{"formula": "NiAs-type IrSb(10-10) surface", "case": "slab: large", "xc": "RPBE", "ΔE_H (RPBE) [eV]": -0.39, "ΔE_S (RPBE) [eV]": -0.21, "difference in energy of adsorption (H minus S) at the GGA-RPBE level [eV]": -0.18}
{"formula": "cubic IrRhP(111) surface", "sg": "Fm-3m", "xc": "RPBE", "remark": "on (111), nearest to Ir", "activation barrier E_a for dissociating gaseous H2 on the surface, calculated with the RPBE functional [eV]": 0.15, "E_TS for H2 dissociation in RPBE [eV]": 0.15, "E_ads(dissociated H2, adjacent fragments, RPBE) [eV]": -0.35}
{"formula": "monoclinic Sn2RhMg", "sg": "P21/c", "xc": "r²SCAN", "cell volume per atom [Å³ per atom]": 20.5}
{"formula": "trigonal Na2Si2O3Se2", "sg": "P321", "xc": "HISS", "calculated electronic band gap at the HISS level [eV]": 4.83, "calculated E_g^dir − E_g (HISS) [eV]": 0.01}
{"formula": "triclinic thallium tellurite (Tl2TeO3)", "sg": "P-1", "xc": "r²SCAN", "magnetic moment [μ_B/atom]": 0.00}
{"formula": "monoclinic CuNiY3Lu3Ge4", "sg": "P2/c", "xc": "r²SCAN", "modulus of rigidity [GPa]": 47, "Young's modulus [GPa]": 119}
{"formula": "monoclinic W3Mg4O14", "sg": "C2/c", "xc": "r²SCAN+U", "maximum magnetic moment on an individual atom [μB]": 0.81, "magnetisation μ_0M [T]": 0.00, "energy of the lowest non-ferromagnetic order relative to the ferromagnetic state [meV per magnetic atom]": -1}
{"formula": "hexagonal nickel monosilicide (NiSi)", "sg": "P6/mmm", "experiment": "NiSi (Pnma): Young's modulus 132 GPa (average for polycrystalline thin film)", "xc": "r²SCAN", "modulus of rigidity [GPa]": 102, "Young's modulus [GPa]": 257}